Crystal; Space group; Case; Functional; Remark; Calculated band gap E_g [eV]; experimental value
Cs3VTe4; I-43m; -; DFT (LDA); -; 0.81; -
SnPtSSe3; Pm; -; HSE06+D3; -; 1.17; -
monoclinic NaGaCl3Br; Cm; uniaxial [010] strain of -1.2%; GLLB-SC; -; 6.67; -
trigonal NaGeBiTe3; P3m1; +2% axial strain along [0001] at fixed cross-section; DFT-r2SCAN; -; 1.26; -
trigonal Mo2SnS2Se4; P3m1; -; r²SCAN0; -; 1.06; -
tetragonal Ni8Ga; I4/mmm; -; DFT-HSE06; doubtful: the cell isn't fully relaxed; 0.00; -
tetragonal FeCuGa2; P4/mmm; uniaxial [001] strain of +1.2%; PBEsol+DMFT; -; 0.00; -
rhombohedral Mg2Cd2S3Se; R3m; -; B3LYP; -; 2.63; -
rhombohedral Sc4Co2Cu; R-3m; -; DFT-HSE06; -; 0.00; -
orthorhombic Na3PSe4; Pmn21; -; DFT-r2SCAN; -; 2.37; -
tetragonal SnSi5N8; I-4; same cell size and shape as GeSi5N8; DD-RSH-CAM; -; 5.88; -
tetragonal UAsTe; I4/mmm; -; DFT-PBEsol; -; 0.00; band gap 0 eV (UGeTe type, metallic, no gap)